Computed values

crystal	space group	case	functional	remark	relative energy taking the P4̄m2 atomic ordering with 44% unlike-species pairs as zero [meV per atom]
Ga2AlAs3	P-4m2	P-4m2 order with 22% unlike pairs	PBE	doubtful: it includes the strain energy of another functional's geometry	-1.131